r²SCAN on HSE06 geometries gives the complex formed by a Zn dopant on an Al site and a C dopant on a N site (Zn_Al–C_N) in 2H-AlN (charge -1, spin 1/2, about C3v symmetry, nucleus: Al with 4 N at 1.89 to 1.93 Å, 2.86 Å from the atom with the most spin) an e²qQ/h of ²⁷Al of 3.99 MHz and an integrated spin magnetization in the atom's Voronoi volume of 0.004 electrons.